Simulation summary

[SevenNet-l3i5 (machine-learned potential)] monoclinic TaNbO5 (space group #6), neutral V_O (site 3 of 5), 28-atom cell, from the pure elements: energy of formation = 5.14 eV
[DFT-LDA] dolomite CaMgC2O6 (space group R-3), neutral Mg vacancy, 40-atom cell, from the pure elements (remark: doubtful: it includes the strain energy of another functional's geometry): energy of formation = 9.93 eV
[PET-MAD-S 1.6 (machine-learned potential)] rhombohedral CsTlPb2F6 (space group #146), neutral V_Pb (site 1 of 2), 30-atom cell, from the pure elements: energy of formation = 4.58 eV
[SevenNet-l3i5 (machine-learned potential)] tetragonal Co2HfSi2 (space group #139), neutral Co_Hf, 25-atom cell, from the pure elements: energy of formation = 3.16 eV
[SevenNet-0 (machine-learned potential)] rhombohedral InGa2AlO6 (space group #146), neutral V_In, 40-atom cell, from the pure elements: energy of formation = 7.29 eV
[DFT-LDA] hexagonal Al2SeS (space group #187), neutral Al_Se, 32-atom cell, from the pure elements: energy of formation = 4.02 eV
[MACE-MPA-0 (machine-learned potential)] trigonal AlBNP (space group #156), neutral B_P, under -1% of biaxial strain in the (0001) plane (on the ordered crystal's own axes), 36-atom cell, from the pure elements: energy of formation = 1.60 eV
[DFT (PBEsol)] tetragonal LiTi2O4 (space group #141), neutral V_Ti, 28-atom cell, from the pure elements: energy of formation = 3.49 eV